Calculated properties

With isotropic Eliashberg theory in PBEsol, we obtain for Ni2VGe (P63/mmc) an isotropic Eliashberg Tc of 0.6 K.

Calculations on the lanthanum cobalt carbide LaCoC (#131) with isotropic Eliashberg theory in PBEsol yield an isotropic Eliashberg Tc of 0.0 K.

With isotropic Eliashberg theory in PBEsol, we obtain for NiPd6Se4 (P21212) an isotropic Eliashberg Tc of 0.2 K.